HSE06 predicts that intermetallic Ca4Mg2CoRh3 (C2, no. 5) (remark: doubtful) has an energy of mixing from Ca2MgRh2 and Ca2MgCo2 in the Immm structure of -40.48 meV/atom.
HSE06 predicts that intermetallic Ca4Mg2Co3Rh (C2, no. 5) (remark: doubtful) has an energy of mixing from Ca2MgRh2 and Ca2MgCo2 in the Immm structure of -37.34 meV/atom.